DFT results

Formula; System; Method; Remark; Result
metal-ferroelectric-metal stack of (111)-oriented Pca2_1 ZrO2 and Cr(111) electrodes at zero bias; 6 cation layers in the film, Cr (bcc, Im-3m) strained to the film's in-plane lattice, sharp-interface monodomain model, P defined with respect to cubic fluorite; LDA on r²SCAN+rVV10 geometries; "the same calculation in HSE06 missed its lab check; the electrode is strained by up to 6.5%; an electrode reconstructed; sensitive to spin"; "φ_Bn at the interface where P points from the electrode into the film 0.75 eV; electron barrier Φ_e at the interface with positive bound polarization charge 1.07 eV; hole SBH at the interface on the tail side of the polarization vector 3.04 eV; p-type Schottky barrier with polarisation pointing towards the interface 2.73 eV"
Pt(CH3)3Cp adsorbed on Pt(111); -; rev-vdW-DF2; -; "vibrational zero-point energy change accompanying adsorption -0.04 eV; total net Bader charge summed over the adsorbate atoms 0.32 e; ΔΦ (after minus before adsorption) at one adsorbate per 1.29 nm² -1.77 eV; highest harmonic wavenumber of the adsorbate 3122 1/cm"